First-principles data

When [Si(C$_2$O$_4$)(OH)$_3$]⁻(aq) (trigonal bipyramidal, singlet, ligand bound by 2 carboxyl O; ligand, in any protonation state: oxalate) is calculated with B3LYP-D4/C-PCM with no outer waters, the max. harmonic vib. freq. is 3822 cm-1.